Computed values

Calculations on Y6Ni2In (Immm, No. 71) with DFT (r2SCAN) yield a bulk modulus B of 59 GPa. Calculations on YI3 (R-3) with r2SCAN+rVV10 yield a bulk modulus B of 12 GPa. Calculations on groatite (NaCaMn2(HPO4)2(PO4)) with r2SCAN+U yield a bulk modulus B of 88 GPa. Calculations on Ge3As2P (C2/m, No. 12) with r2SCAN+rVV10 yield a bulk modulus B of 34 GPa. With DFT (r2SCAN), we obtain for Sc2SbSe (Pmma, No. 51) a bulk modulus B of 76 GPa. With DFT (r2SCAN), we obtain for Zr3GaC2 (P63/mmc) a bulk modulus B of 155 GPa. With DFT (r2SCAN), we obtain for CaRh2Ga3 (Cmcm, No. 63) a bulk modulus B of 98 GPa. With r2SCAN+rVV10, we obtain for Zn4MnSe5 (I-4, No. 82) a bulk modulus B of 65 GPa. Calculations on Mn3PdS6 (R-3, No. 148) with DFT (r2SCAN) yield a bulk modulus B of 58 GPa. With r2SCAN+U, we obtain for CrP3O9 (Cc, No. 9) a bulk modulus B of 68 GPa. With DFT (r2SCAN), we obtain for ScIr2O6 (P-31m, No. 162) a bulk modulus B of 186 GPa. With DFT (r2SCAN), we obtain for Sc2Mg2Ag (I4/mmm, No. 139) a bulk modulus B of 57 GPa. Calculations on CsTbCdTe3 (Cmcm, No. 63) with r2SCAN+rVV10 yield a bulk modulus B of 22 GPa. With DFT (r2SCAN), we obtain for AlPO4 (C2, No. 5) a bulk modulus B of 11 GPa. Experimentally, AlPO4 (berlinite, P3121) has a bulk modulus of 29.3 GPa (single crystal, 298 K, adiabatic). Calculations on Mg4HfIn7 (P-3m1) with DFT (r2SCAN) yield a bulk modulus B of 54 GPa. With DFT (r2SCAN), we obtain for Ti3Mn8Ga (Cm, No. 8) a bulk modulus B of 72 GPa.